First-principles data

formula; symmetry; system; functional; remark; density of states within about 0.4 eV of the Fermi level [states/eV per atom]
W2NbS4Se2; Cm; Cl_S defect (site 3 of 4), with 12.5% chlorine; PBE; -; 0.185
RuWO5; Amm2; F substituting for O (next to 2 Ru and 1 W), 10% F; PBEsol; -; 0.227
TiNbS4; Cmmm; Cl substituting for S (next to 2 Nb and 1 Ti), 1 in 16; PBEsol; -; 0.422
VNbCN; R3m; Cl_C defect, on 1 of 7 sublattice sites; r2SCAN; -; 0.553
MgSnBi2; R3m; -; BLYP; -; 0.317
HfTaNbC3; P-3m1; -; SCAN; -; 0.256
SiC; I4/mmm; +2% biaxial strain in the (001) plane; r2SCAN; doubtful; 0.110
A15 Ta3Sn; -; -; WC; doubtful; 0.916
HfNbSnS6; P3m1; Ta_Hf defect, on 1 of 4 sublattice sites; PBE+D3(BJ); -; 0.298
Al2PBi; R-3m; -1.2% biaxial strain in the (0001) plane; PBE; -; 0.375
Sr3Zn4Sb4; C2/m; v_Sb^0 defect (6-fold site), supercell size: 33 atoms; r2SCAN; -; 0.213
hexagonal close-packed Pt; -; -; PBE; doubtful; 1.607